First-principles data

When a two-dimensional crystal of HfPtS₂Te₂ (+1.5% uniaxial strain along a shortest lattice vector, other dimensions held) is calculated with PBE, the mean distance to the nearest neighbour is 2.573 Å, the height between the outermost atoms is 3.755 Å, the shortest distance from Hf to its first shell of neighbours is 2.542 Å and the longest distance from Hf to its first shell of neighbours is 2.542 Å.

We ran PBEsol on SnWO₅ (Amm2) (+2% biaxial strain in the (010) plane, other dimensions held) and found that its mean distance to the nearest neighbour is 1.918 Å.

We ran PBE on ordered PdSi₀.₂₅Ge₀.₇₅ (Pm) (on the lattice of Ni4SiGe3) and found that its mean distance to the nearest neighbour is 2.392 Å and its mean distance from the Pd site to its 10 nearest neighbours is 2.567 Å.

When W2Mo2SeTe7 (Pm) (-1.5% uniaxial strain along [010], other dimensions held) is calculated with rev-vdW-DF2, the mean distance to the nearest neighbour is 2.681 Å, the shortest distance from Mo to its first shell of neighbours is 2.562 Å and the longest distance from Mo to its first shell of neighbours is 2.746 Å.

When Li₂FeTe₂ (P4̄m2) (+1% biaxial strain in the (001) plane, other dimensions held) is calculated with PBE (remark: not the ground state), the mean distance to the nearest neighbour is 2.743 Å, the shortest distance from Li to its first shell of neighbours is 2.718 Å and the longest distance from Li to its first shell of neighbours is 2.845 Å.

We ran PBE+D3(BJ) on 1T-titanium(IV) telluride (on the lattice of HfTe2) and found that its mean distance to the nearest neighbour is 2.798 Å and its mean distance from the Ti site to its 6 nearest neighbours is 2.798 Å.

When Ag₃Bi₂SbSe₆ (P3̄m1) (+1.2% shear strain between [1-100] and [0001]) is calculated with r2SCAN, the mean distance to the nearest neighbour is 2.861 Å, the shortest distance from Sb to its first shell of neighbours is 2.903 Å and the longest distance from Sb to its first shell of neighbours is 2.909 Å.

When V2O5 (Pmm2) (on the lattice of Ta2O5) is calculated with PBEsol, the mean distance to the nearest neighbour is 1.809 Å and the mean distance from the V site to its first shell of neighbours is 2.020 Å.

We ran PBE on WO2 (P42/mnm) (on the lattice of GeO2) and found that its mean distance to the nearest neighbour is 1.865 Å and its mean distance from the W site to its 6 nearest neighbours is 1.924 Å.

When InAlPSb (Pmm2) (on the lattice of InGaPSb) is calculated with PBEsol, the mean distance to the nearest neighbour is 2.517 Å and the mean distance from the Al site to its 4 nearest neighbours is 2.531 Å.

When Ba2TiFeO6 (P4/mmm) (on the lattice of Sr2TiFeO6) is calculated with PBEsol, the mean distance to the nearest neighbour is 2.055 Å and the mean distance from the Ba site to its 12 nearest neighbours is 2.714 Å.

When a sheet of TaSe2 (+1.5% uniaxial strain along a shortest lattice vector) is calculated with PBEsol, the mean distance to the nearest neighbour is 2.579 Å, the height between the outermost atoms is 3.326 Å, the shortest distance from Se to its first shell of neighbours is 2.579 Å, the longest distance from Se to its first shell of neighbours is 2.593 Å and the transverse strain in the plane is -0.532 %.

When IrPd₃Si₄ (Pm) (+3% uniaxial strain along [001], other dimensions held) is calculated with PBE, the mean distance to the nearest neighbour is 2.449 Å, the shortest distance from Pd to its first shell of neighbours is 2.434 Å and the longest distance from Pd to its first shell of neighbours is 3.031 Å.

We ran PBE on silicon(IV) oxide (Fd3̄m) (+2% biaxial strain in the (110) plane, other dimensions held) and found that its mean distance to the nearest neighbour is 1.636 Å, its shortest distance from Si to its first shell of neighbours is 1.633 Å and its longest distance from Si to its first shell of neighbours is 1.641 Å.

When Ga₃P₂As (P3m1) (+3.6% shear strain between [1-100] and [0001]) is calculated with PBEsol, the mean distance to the nearest neighbour is 2.364 Å, the shortest distance from Ga to its first shell of neighbours is 2.352 Å and the longest distance from Ga to its first shell of neighbours is 2.446 Å.

We ran r2SCAN on YIn₄N₅ (I4/m) (+1.5% biaxial strain in the (001) plane, other dimensions held) and found that its mean distance to the nearest neighbour is 2.315 Å, its shortest distance from In to its first shell of neighbours is 2.298 Å and its longest distance from In to its first shell of neighbours is 2.399 Å.

When MnP-type palladium monogermanide (+2% biaxial strain in the (010) plane, other dimensions held) is calculated with PBEsol, the mean distance to the nearest neighbour is 2.506 Å, the shortest distance from Pd to its first shell of neighbours is 2.506 Å and the longest distance from Pd to its first shell of neighbours is 3.006 Å.

When Mg2CuO3 (Immm) (+1.6% uniaxial strain along [010], other dimensions held) is calculated with PBE, the mean distance to the nearest neighbour is 2.124 Å, the shortest distance from Mg to its first shell of neighbours is 2.115 Å and the longest distance from Mg to its first shell of neighbours is 2.156 Å.

When Ta₂WMoSe₈ (P3m1) (+1.5% uniaxial strain along [11-20], other dimensions held) is calculated with PBE+D3(BJ), the mean distance to the nearest neighbour is 2.561 Å, the shortest distance from Mo to its first shell of neighbours is 2.539 Å and the longest distance from Mo to its first shell of neighbours is 2.551 Å.

When Mg₂Cd₂HgS₅ (P3m1) (on the lattice of Mg2Cd2HgSe5) is calculated with PBE, the mean distance to the nearest neighbour is 2.634 Å and the mean distance from the S site to its 4 nearest neighbours is 2.657 Å.

We ran r2SCAN on Ge₂BiSb₃Te₈ (Pm) (+2.25% shear strain between [100] and [010]) and found that its mean distance to the nearest neighbour is 2.854 Å, its shortest distance from Te to its first shell of neighbours is 2.710 Å and its longest distance from Te to its first shell of neighbours is 3.863 Å.

When BaPbSn₂O₆ (P4/mmm) (+2.4% shear strain between [100] and [001]) is calculated with PBEsol, the mean distance to the nearest neighbour is 2.211 Å, the shortest distance from Ba to its first shell of neighbours is 2.897 Å and the longest distance from Ba to its first shell of neighbours is 2.940 Å.

We ran LDA on HfSnO₄ (Cmmm) (on the lattice of HfGeO4) and found that its mean distance to the nearest neighbour is 1.967 Å and its mean distance from the Sn site to its 6 nearest neighbours is 1.978 Å.

We ran r2SCAN on silver aluminum ditelluride (I4̄2d) (on the lattice of AgGaTe2) and found that its mean distance to the nearest neighbour is 2.674 Å and its mean distance from the Al site to its 4 nearest neighbours is 2.634 Å.